DFT results

formula; symmetry; system; theory; remark; result; experimental value
W5Mn3; P4/mmm; -; r2SCAN; -; volume per atom 14.6 A^3/atom; -
La₄IrRh₃Au₂ intermetallic; Cm, monoclinic; uniaxially strained by +2.25% along [100]; SevenNet-0 (machine-learned potential); -; volume per atom 24.1 A^3/atom; -
tetragonal rutile SnO₂; -; applied [110]–[001] shear of +2.25%; evGW@r2SCAN; -; calculated minimum direct band gap 3.610 eV; unstrained SnO2 (rutile, P42/mnm): band gap 3.62 eV (298 K)
Ta₄RuCo₇ intermetallic; P2/m, monoclinic; biaxial ε_∥ = +1.2%, (001) plane; SevenNet-0 (machine-learned potential); -; volume per atom 13.1 A^3/atom; -
Ga2Sb2NP3; P3m1; -; r2SCAN; -; density of states N(E) averaged over approximately E_F ± 0.2 eV 0.183 states/eV per atom; -
Ba4AlInSn2Sb2; Pm; -; PET-OMAD-S (machine-learned potential); -; bulk elastic modulus 27 GPa; -
rubidium lithium platinum fluoride (RbLiPtF₆); P312, trigonal; -; LDA; doubtful; electron effective mass m* 5.95 m0; -
CTl₄Cl₆O; R3m, rhombohedral; -; DD-PBE0; -; calculated VBM–CBM gap 2.07 eV; -